Simulation summary

Formula	Case	Theory	Remark	Result
reaction Mo((CH3)3CN)2(N(CH3)2)2* → Mo((CH3)3CN)(N(CH3)2)2* + (CH3)3CN* on Mo(110) precovered with 1.7 N(CH3)2 per nm²	periodic surface cell of 1.75 square nanometres	harmonic transition-state theory on rev-vdW-DF2	this method missed its lab check on clean surfaces' barriers; may be too fast, as any rise to the separated fragments isn't counted	log10 of the forward rate constant in s⁻¹ (200 °C) 11.8; log10 of the forward rate constant in s⁻¹ (300 °C) 12.1; log10 of the forward rate constant in s⁻¹ (400 °C) 12.2; log10 of the reaction probability per collision from the gas (300 °C, if the layer doesn't block it) 0.0
reaction Ru(chd)* → Ru* + chd* on Ru(0001)	chd: 1,3-cyclohexadiene	harmonic transition-state theory on optB88-vdW//rev-vdW-DF2	the same calculation in rev-vdW-DF2 missed its lab check on barriers	log10 of the forward rate constant in s⁻¹ (200 °C) 6.5; log10 of the forward rate constant in s⁻¹ (300 °C) 7.5; log10 of the forward rate constant in s⁻¹ (400 °C) 8.1; log10 of the backward rate constant in s⁻¹ (300 °C, per site at unit coverages) 7.6